First-principles data

Task: estimate the HSE06-D3//r2SCAN+rVV10 result for GeCl4 adsorbate on a bare m-ZrO2(-111) slab (coverage 0.75 per nm², reacted: split into GeCl3 (on O and Zr) and Cl (on Zr), 1 Ge-Cl bond opened) (remark: not checked against measurements; other products may be lower).
Answer: energy of reactive adsorption from the gas phase, negative for exothermic adsorption -2.68 eV